First-principles data

At the rev-vdW-DF2 level, the band of the Si-Cl stretch of Cl bonded to Si (mixed with the motion of the slab's own bonds; one mode per cell) at the reacting site after the step MoO2Cl2 → MoO2Cl* + Cl* on clean Si(100)-p(2×2) with buckled dimers (1.2 nm² cell) (remark: the product may have lower forms) shows a harmonic wavenumber of 508 cm⁻¹.